DFT results

r²SCAN+U+rVV10 shifted to the HSE06 gap predicts that the thallium manganese chloride Tl₂Mn₃Cl₈ in C2/m has a n∞ of 1.85, an optical dielectric constant of 3.42, a 589 nm refractive index of 1.89, a double refraction at long wavelengths of 0.051, a birefringence value (Δn) at λ = 589 nm of 0.058 and an Abbe number Vd of 29.

r²SCAN+rVV10 gives ordered NaInSe₁.₅S₀.₅ in C2 a mean Bader atomic volume of sodium of 10.7 Å³, a mean Bader atomic volume of indium of 20.4 Å³, a mean Bader atomic volume of selenium of 42.5 Å³ and a mean Bader atomic volume of sulfur of 37.7 Å³.